Computed values

Q: What does HSE06 give for the (010) face of Bi1 Br1 O2 Sr1 in P2_1/m, monoclinic (film 10.6 angstroms in thickness)?
A: The E_vac − E_VBM is 5.90 eV.

Task: estimate the rMS-RPBEl result for an atomically thin sheet of Bi2 S2 Se1.
Answer: E_vac − E_VBM 6.34 eV

Task: estimate the LDA result for the (110) face of Bi1 La1 O2 Se1 in P2_1/m, monoclinic (film 10.3 angstroms in thickness).
Answer: E_vac − E_VBM 5.35 eV

Task: estimate the PBEsol result for the (100) face of ordered PbS0.5Se0.25Te0.25 in C2/m, monoclinic (film 14.0 angstroms in thickness).
Answer: E_vac − E_VBM 5.36 eV

Task: estimate the MGGAC result for the (100) face of Sc2 Se3 in P2_1/m, monoclinic (film 13.0 angstroms in thickness).
Answer: E_vac − E_VBM 7.11 eV

Task: estimate the HISS result for the (001) face of F1 La1 O3 Se1 in P2_1/m, monoclinic (film 20.1 angstroms in thickness).
Answer: E_vac − E_VBM 6.52 eV

Task: estimate the SOGGA result for a (10-11) film of ZrGe2O6 (about 12 Å thick (on the ordered crystal's own axes)).
Answer: E_vac − E_VBM 7.02 eV

Task: estimate the LDA result for the (001) face of orthorhombic CaGeO3 perovskite (film 10.5 angstroms in thickness).
Answer: E_vac − E_VBM 6.46 eV

Task: estimate the HSE06 result for the (100) face of Br1 Cl3 Cs2 Sn1 in I4mm, tetragonal (film 13.7 angstroms in thickness).
Answer: E_vac − E_VBM 4.86 eV

Task: estimate the r2SCAN result for the (0001) face of Ge1 Ni1 O3 in R-3, rhombohedral (film 18.2 angstroms in thickness).
Answer: E_vac − E_VBM 5.36 eV

Q: What does r2SCAN give for the (100) face of Ag2 Al1 B1 Se4 in I-4, tetragonal (film 5.8 angstroms in thickness)?
A: The E_vac − E_VBM is 6.05 eV.

In the lab, KBr (Fm-3m) shows an ionisation energy of 8.37 eV (photoelectric threshold).
Q: What does PBEsol give for the (001) face of rock-salt KBr (film 9.8 angstroms in thickness)?
A: The E_vac − E_VBM is 6.00 eV.

Q: What does r2SCAN give for the (10-10) face of Ag1 Cl3 Mg1 in P-31m, trigonal (film 22.7 angstroms in thickness)?
A: The E_vac − E_VBM is 7.50 eV.

Task: estimate the r2SCAN result for a film, in (001) orientation, of Ca1 O2 (approximately 14 Å thick, with Sr on the outermost Ca sites).
Answer: E_vac − E_VBM 2.97 eV

Task: estimate the PBEsol result for the (100) face of F3 Gd1 in Pnma, orthorhombic (film 9.8 angstroms in thickness).
Answer: E_vac − E_VBM 7.31 eV

Q: What does LAK give for the (10-10) surface of CsMgBr3 in P63/mmc (13.1 Å film)?
A: The E_vac − E_VBM is 6.15 eV.